Simulation summary

crystal	space group	theory	result
Na2CoO3	Cmc21	r2SCAN+U+rVV10	theoretical density 3.06 g/cm^3
defect chalcopyrite MgGa2Se4	-	DFT-r2SCAN	theoretical density 4.45 g/cm^3; energy above the lowest-energy combination of other phases -15 meV/atom; cohesive energy 3.44 eV/atom
LiBaSrAlO4	No. 36	DFT-PBE	theoretical density 4.59 g/cm^3; energy above the lowest-energy combination of other phases 41 meV/atom; cohesive energy 5.27 eV/atom
double perovskite La2MnFeO6	No. 14	DFT-PBE	theoretical density 6.72 g/cm^3; cohesive energy 6.11 eV/atom; density of states at the Fermi level 0.33 per eV per atom
RbMgP	No. 129	r2SCAN+rVV10	theoretical density 2.97 g/cm^3; energy above the lowest-energy combination of other phases -118 meV/atom; cohesive energy 2.86 eV/atom
Ce3CuZn2Al3	No. 189	DFT-PBE	theoretical density 6.14 g/cm^3; energy above the lowest-energy combination of other phases 35 meV/atom; cohesive energy 3.57 eV/atom; density of states at the Fermi level 2.28 per eV per atom
KCrF3	No. 152	PBE+U	theoretical density 3.15 g/cm^3
CdPdCl6	No. 148	r2SCAN+rVV10	theoretical density 4.00 g/cm^3; energy above the lowest-energy combination of other phases 22 meV/atom; cohesive energy 2.56 eV/atom